DFT results

HSE06 ΔSCF on r²SCAN+rVV10 geometries gives a surface Ga atom (bonded to 3 O, and to N of the adsorbate; 1.0 Å below the adsorbate-free surface's top heavy atom) beside the adsorbed product of the step O-H* + Ta(NtBu)(NEt2)3 → O-Ta(NtBu)(NEt2)2* + HNEt2 on amorphous InGaZnO4 with 6.9 OH per nm² (coverage 0.86 per nm²) (remark: its lab check passed, but had no case like this; one small patch, and a learned potential made the glass; the surface is metastable, as it has a lower form; its calibration, in a metal, may not carry over; the product may have lower forms) a Ga 2p3/2 core ionization energy (relative to the vacuum level of the surface with no adsorbate, calibrated using one experimental peak) of 1122.07 eV.